Calculated properties

Crystal & Symmetry & Functional & α$_{dir}$(589 nm) [per μm] & Photovoltaic efficiency limit of a 0.5 μm film from direct optical transitions [%] \\
\hline
half-Heusler ZrFeTe & - & r2SCAN shifted to the HSE06 gap & 0.00 & 7.1 \\
cubic MgPo & F$\bar{4}$3m & r2SCAN+rVV10 shifted to the HSE06 gap & 3.0 & 23.7 \\
Tl2PbO4 & Fd-3m & r2SCAN shifted to the HSE06 gap & 0.00 & 15.3 \\
cubic MoTaBa$_{2}$O$_{6}$ & Fm$\bar{3}$m & r2SCAN+U shifted to the HSE06 gap & 0.026 & 3.3 \\
cubic BiAgCaBa & F$\bar{4}$3m & r2SCAN shifted to the HSE06 gap+SOC & 48 & 0.3 \\
cubic NpU$_{3}$Cs$_{4}$S$_{12}$ & Im$\bar{3}$m & r2SCAN+rVV10 shifted to the HSE06 gap & 27 & 30.9 \\
cubic ZrRu$_{2}$Si & Fm$\bar{3}$m & r2SCAN shifted to the HSE06 gap & 35 & 28.0 \\
HgCd3S4 & P-43m & r2SCAN+rVV10 shifted to the HSE06 gap & 5.5 & 28.6 \\
cubic NbAg$_{3}$Se$_{4}$ & P$\bar{4}$3m & r2SCAN+rVV10 shifted to the HSE06 gap & 0.00 & 7.9 \\
Pu2Zr2O7 & Fd-3m & r2SCAN shifted to the HSE06 gap & 0.00 & 11.5 \\
MgHg3S4 & P-43m & r2SCAN+rVV10 shifted to the HSE06 gap & 7.3 & 32.6 \\
c-Zr$_{3}$N$_{4}$ & I$\bar{4}$3d & r2SCAN shifted to the HSE06 gap & 0.091 & 8.4 \\
cubic N$_{2}$H$_{8}$ReBr$_{6}$ & Fm$\bar{3}$m & r2SCAN+rVV10 shifted to the HSE06 gap & 0.00 & 3.5 \\
cubic RhTlCs$_{2}$Br$_{6}$ & Fm$\bar{3}$m & r2SCAN+rVV10 shifted to the HSE06 gap & 5.8 & 21.0 \\
Cs$_3$TaTe$_4$ & I-43m, no. 217 & r2SCAN+rVV10 shifted to the HSE06 gap & 0.00 & 17.9 \\
cubic TcCeBa$_{2}$O$_{6}$ & Fm$\bar{3}$m & r2SCAN shifted to the HSE06 gap & 0.00 & 7.9 \\